Simulation summary

Compound  System  Method  Remark  Result
amorphous SiO2 with 4.1 OH per nm²  reaction O-H* + HfCl4 → O-HfCl3* + HCl at a full inhibitor layer of 2,2,6,6-tetramethyl-3,5-heptanedione (enol) (bound by Hthd + OH* → C11H19O2* + H2O; 1.4 per nm²), less one molecule per cell,, 1.45 nm² cell, gas at 10 Pa  transition-state theory on ωB97M-V//r2SCAN+rVV10  not checked against measurements; one patch of a glass that a learned potential made; the slab has a lower form; with estimated vibrations  Arrhenius activation energy of the reaction from the adsorbed state (250 °C) 0.59 eV; log10 of the rate constant of the reaction from the adsorbed state in s⁻¹ (250 °C) 7.5; log10 of the reverse rate constant in s⁻¹ (250 °C) 11.9; Arrhenius activation energy of desorption of the gaseous product (250 °C) 0.27 eV; log10 of the rate constant of desorption of the gaseous product in s⁻¹ (250 °C) 13.0; log10 of the reaction probability per collision (250 °C) 0.0
β-Si₃N₄(0001) slab carrying 6.0 OH and 6.0 NH surface groups per nm²  reaction C3H9Si* + H2O → C3H10OSi + H* at a full inhibitor layer of (dimethylamino)trimethylsilane (bound by SiMe3(NMe2) + H* → SiC3H9* + C2H7N; 2.0 per nm²), 1.50 nm² slab cell, gas phase at 10 Pa  transition-state theory on r2SCAN+rVV10  this method missed its lab check on layers' densities and losses; the slab has a lower form  Arrhenius activation energy of the reaction from the adsorbed state (250 °C) 1.47 eV; log10 of the prefactor of the reaction from the adsorbed state in s⁻¹ (250 °C) 11.7; log10 of the rate constant of the reaction from the adsorbed state in s⁻¹ (250 °C) -2.4; log10 of the reverse rate constant in s⁻¹ (250 °C) -1.4; Arrhenius activation energy of desorption of the gaseous product (250 °C) 0.74 eV; log10 of the prefactor of desorption of the gaseous product in s⁻¹ (250 °C) 17.3